Computed values

ordered AgIn2.5Al0.5 (space group #139)
functional: MACE-MPA-0 (machine-learned potential)
c44: 3.93 GPa
Poisson's ratio (Voigt–Reuss–Hill average): 0.450
speed of sound (longitudinal, polycrystalline): 2.719 km s⁻¹
aggregate shear-wave velocity VS: 0.822 km s⁻¹
θD from the mean sound velocity: 97.59 K

KTlHfF6 (space group P312)
functional: PET-MAD-S 1.6 (machine-learned potential)
c44: 8.47 GPa
Poisson's ratio (Voigt–Reuss–Hill average): 0.330
speed of sound (longitudinal, polycrystalline): 2.627 km s⁻¹
aggregate shear-wave velocity VS: 1.322 km s⁻¹
θD from the mean sound velocity: 163.6 K

Sc2N (space group R-3m)
functional: PET-OMat-S (machine-learned potential)
c44: 27.69 GPa
Poisson's ratio (Voigt–Reuss–Hill average): 0.260
speed of sound (longitudinal, polycrystalline): 6.786 km s⁻¹
aggregate shear-wave velocity VS: 3.864 km s⁻¹
θD from the mean sound velocity: 505.8 K

MgS4TeZn4 (space group #160)
functional: PET-MAD-S 1.6+D3(BJ) (machine-learned potential)
c44: 24.04 GPa
Poisson's ratio (Voigt–Reuss–Hill average): 0.313
speed of sound (longitudinal, polycrystalline): 4.987 km s⁻¹
aggregate shear-wave velocity VS: 2.600 km s⁻¹
θD from the mean sound velocity: 311.4 K

CaInP (space group #156)
functional: PET-OMAD-S (machine-learned potential)
c44: 17.85 GPa
Poisson's ratio (Voigt–Reuss–Hill average): 0.263
speed of sound (longitudinal, polycrystalline): 4.092 km s⁻¹
aggregate shear-wave velocity VS: 2.321 km s⁻¹
θD from the mean sound velocity: 262.4 K

BaZnGa2Mg (space group I-4m2)
functional: SevenNet-0 (machine-learned potential)
c44: 12.93 GPa
Poisson's ratio (Voigt–Reuss–Hill average): 0.365
speed of sound (longitudinal, polycrystalline): 3.149 km s⁻¹
aggregate shear-wave velocity VS: 1.451 km s⁻¹
θD from the mean sound velocity: 167.9 K

As2HfIr2Zr (space group #115)
functional: PET-OMat-S (machine-learned potential)
c44: 69.46 GPa
Poisson's ratio (Voigt–Reuss–Hill average): 0.344
speed of sound (longitudinal, polycrystalline): 4.630 km s⁻¹
aggregate shear-wave velocity VS: 2.256 km s⁻¹
θD from the mean sound velocity: 281.0 K

As3Ga4In2Sb3 (space group #156)
functional: GGA-PBEsol
c44: 26.23 GPa
Poisson's ratio (Voigt–Reuss–Hill average): 0.270
empirical Vickers hardness estimate: 4.470 GPa
speed of sound (longitudinal, polycrystalline): 4.120 km s⁻¹
aggregate shear-wave velocity VS: 2.312 km s⁻¹
θD from the mean sound velocity: 253.9 K

PdPtScSn (space group #216)
functional: HSE
c44: 66.46 GPa
Poisson's ratio (Voigt–Reuss–Hill average): 0.387

HfZrNbN3 (space group P63mc)
functional: PET-OMat-S (machine-learned potential)
c44: 116.3 GPa
Poisson's ratio (Voigt–Reuss–Hill average): 0.269
speed of sound (longitudinal, polycrystalline): 6.839 km s⁻¹
aggregate shear-wave velocity VS: 3.846 km s⁻¹
θD from the mean sound velocity: 563.8 K

ZnHgSe2 (space group P3m1)
functional: Stillinger-Weber (force field)
c44: 18.19 GPa
Poisson's ratio (Voigt–Reuss–Hill average): 0.328
speed of sound (longitudinal, polycrystalline): 3.594 km s⁻¹
aggregate shear-wave velocity VS: 1.817 km s⁻¹
θD from the mean sound velocity: 206.6 K

Ba4As2BrI (space group R-3m)
functional: SevenNet-0 (machine-learned potential)
c44: 12.56 GPa
Poisson's ratio (Voigt–Reuss–Hill average): 0.286
speed of sound (longitudinal, polycrystalline): 2.924 km s⁻¹
aggregate shear-wave velocity VS: 1.602 km s⁻¹
θD from the mean sound velocity: 154.1 K

Al5Ni (space group #140)
functional: SevenNet-l3i5 (machine-learned potential)
c44: 28.46 GPa
Poisson's ratio (Voigt–Reuss–Hill average): 0.360
speed of sound (longitudinal, polycrystalline): 6.356 km s⁻¹
aggregate shear-wave velocity VS: 2.969 km s⁻¹
θD from the mean sound velocity: 397.9 K

BaBr2CaF2 (space group #99)
functional: PET-MAD-S 1.6 (machine-learned potential)
c44: 21.75 GPa
Poisson's ratio (Voigt–Reuss–Hill average): 0.281
speed of sound (longitudinal, polycrystalline): 3.724 km s⁻¹
aggregate shear-wave velocity VS: 2.054 km s⁻¹
θD from the mean sound velocity: 241.4 K

Bi2O2Se (space group I4/mmm)
functional: r²SCAN
c44: 8.88 GPa
Poisson's ratio (Voigt–Reuss–Hill average): 0.361
speed of sound (longitudinal, polycrystalline): 3.605 km s⁻¹
aggregate shear-wave velocity VS: 1.683 km s⁻¹
θD from the mean sound velocity: 212.7 K
measured: Poisson's ratio 0.36, longitudinal speed of sound 3541 m/s, transverse speed of sound 1637 m/s, or 1.637 km/s

GeLaPd2Si (space group #107)
functional: SevenNet-l3i5 (machine-learned potential)
c44: 36.91 GPa
Poisson's ratio (Voigt–Reuss–Hill average): 0.374
speed of sound (longitudinal, polycrystalline): 4.433 km s⁻¹
aggregate shear-wave velocity VS: 1.987 km s⁻¹
θD from the mean sound velocity: 249.4 K

NaAlS2 (space group I-4m2)
functional: GGA-PBEsol
c44: -0.90 GPa

AlMgScY (space group #216)
functional: HISS
c44: 76.73 GPa
Poisson's ratio (Voigt–Reuss–Hill average): 0.205
speed of sound (longitudinal, polycrystalline): 6.097 km s⁻¹
aggregate shear-wave velocity VS: 3.713 km s⁻¹
θD from the mean sound velocity: 431.1 K

ordered Hf0.5Zr0.5B2 (space group #191)
functional: PET-OMAD-S (machine-learned potential)
c44: 222.1 GPa
Poisson's ratio (Voigt–Reuss–Hill average): 0.146
speed of sound (longitudinal, polycrystalline): 7.543 km s⁻¹
aggregate shear-wave velocity VS: 4.857 km s⁻¹
θD from the mean sound velocity: 738.9 K

TlSiS3 (space group P-31m)
functional: PET-OMat-S+D3(BJ) (machine-learned potential)
c44: 4.92 GPa
Poisson's ratio (Voigt–Reuss–Hill average): 0.279

AuCuIn2Te4 (space group #82)
functional: BEEF-vdW
c44: 20.98 GPa
Poisson's ratio (Voigt–Reuss–Hill average): 0.324
speed of sound (longitudinal, polycrystalline): 3.075 km s⁻¹
aggregate shear-wave velocity VS: 1.568 km s⁻¹
θD from the mean sound velocity: 161.9 K

Hg4STe3 (space group R3m)
functional: PET-OMat-S (machine-learned potential)
c44: 12.42 GPa
Poisson's ratio (Voigt–Reuss–Hill average): 0.330
speed of sound (longitudinal, polycrystalline): 2.700 km s⁻¹
aggregate shear-wave velocity VS: 1.361 km s⁻¹
θD from the mean sound velocity: 139.7 K

InGa5As5Sb (space group P3m1)
functional: GFN1-xTB (tight binding)
c44: 19.67 GPa
Poisson's ratio (Voigt–Reuss–Hill average): 0.314
empirical Vickers hardness estimate: 3.742 GPa
speed of sound (longitudinal, polycrystalline): 4.151 km s⁻¹
aggregate shear-wave velocity VS: 2.160 km s⁻¹
θD from the mean sound velocity: 246.1 K

O4PtTi (space group #109)
functional: SevenNet-l3i5 (machine-learned potential)
c44: 82.24 GPa
Poisson's ratio (Voigt–Reuss–Hill average): 0.355
speed of sound (longitudinal, polycrystalline): 6.483 km s⁻¹
aggregate shear-wave velocity VS: 3.076 km s⁻¹
θD from the mean sound velocity: 461.3 K

CsHgLiSe2 (space group #119)
functional: PET-MAD-S 1.6 (machine-learned potential)
c44: 12.39 GPa
Poisson's ratio (Voigt–Reuss–Hill average): 0.248
speed of sound (longitudinal, polycrystalline): 2.645 km s⁻¹
aggregate shear-wave velocity VS: 1.530 km s⁻¹
θD from the mean sound velocity: 164.6 K

BiIn4P2Sb (space group #115)
functional: PBEsol+D3
c44: 23.92 GPa
Poisson's ratio (Voigt–Reuss–Hill average): 0.332
speed of sound (longitudinal, polycrystalline): 3.719 km s⁻¹
aggregate shear-wave velocity VS: 1.865 km s⁻¹
θD from the mean sound velocity: 199.9 K

BaIrO6Rh (space group #149)
functional: SevenNet-0 (machine-learned potential)
c44: 26.43 GPa
Poisson's ratio (Voigt–Reuss–Hill average): 0.380
speed of sound (longitudinal, polycrystalline): 4.228 km s⁻¹
aggregate shear-wave velocity VS: 1.862 km s⁻¹
θD from the mean sound velocity: 250.9 K

Cs2SnSrTe4 (space group #121)
functional: PET-MAD-S 1.6 (machine-learned potential)
c44: 4.10 GPa
Poisson's ratio (Voigt–Reuss–Hill average): 0.328
speed of sound (longitudinal, polycrystalline): 2.180 km s⁻¹
aggregate shear-wave velocity VS: 1.104 km s⁻¹
θD from the mean sound velocity: 105.1 K

AlGa2PSb2 (space group #119)
functional: PET-MAD-S 1.6 (machine-learned potential)
c44: 43.71 GPa
Poisson's ratio (Voigt–Reuss–Hill average): 0.251
empirical Vickers hardness estimate: 5.093 GPa
speed of sound (longitudinal, polycrystalline): 4.652 km s⁻¹
aggregate shear-wave velocity VS: 2.680 km s⁻¹
θD from the mean sound velocity: 299.1 K

CdCN2 (space group I-42d)
functional: PET-OMat-S (machine-learned potential)
c44: 7.26 GPa
Poisson's ratio (Voigt–Reuss–Hill average): 0.416
speed of sound (longitudinal, polycrystalline): 4.005 km s⁻¹
aggregate shear-wave velocity VS: 1.519 km s⁻¹
θD from the mean sound velocity: 197.8 K

Cd4Hg2STe5 (space group #156)
functional: PET-OMAD-S (machine-learned potential)
c44: 11.11 GPa
Poisson's ratio (Voigt–Reuss–Hill average): 0.360
speed of sound (longitudinal, polycrystalline): 3.009 km s⁻¹
aggregate shear-wave velocity VS: 1.408 km s⁻¹
θD from the mean sound velocity: 147.4 K

AuBrRb2 (space group #123)
functional: PET-OMat-S (machine-learned potential)
c44: 5.90 GPa
Poisson's ratio (Voigt–Reuss–Hill average): 0.247
speed of sound (longitudinal, polycrystalline): 2.148 km s⁻¹
aggregate shear-wave velocity VS: 1.245 km s⁻¹
θD from the mean sound velocity: 123.2 K